Crystal  Case  Method  Remark  Result
Si(100)-(2×1), with one H on each dimer atom  etch step (*Si)2(*SiH)SiF + HF(g) + H2O(g) → (*Si)2SiF2 + *SiH2 + H2O(g) (HF breaking the Si-Si dimer bond, with H2O as the proton's relay), 1.18 nm² cell  ωB97M-V//r2SCAN+rVV10 with a CCSD(T) cluster correction  r2SCAN+rVV10 missed its lab check on barriers  activation barrier relative to the adsorbed state 1.25 eV; TS energy relative to separated reactants 0.53 eV; energy barrier of the back reaction from the adsorbed products 2.33 eV
amorphous SiO2 film surface with an areal OH density of 4.1/nm²  reaction O-H* + Hf(MeCp)2Me(OMe) → O-Hf(MeCp)2(OMe)* + CH4 (Hf(MeCp)2Me(OMe) = methoxo(methyl)bis(methylcyclopentadienyl)hafnium), 1.45 nm² supercell  r2SCAN+rVV10  this method missed its lab check on barriers; a lower path may exist; one patch of a glass that a learned potential made; the reference surface relaxed to a lower form; the slab has a lower form  activation energy from the adsorbed state 0.81 eV; TS energy relative to separated reactants -0.73 eV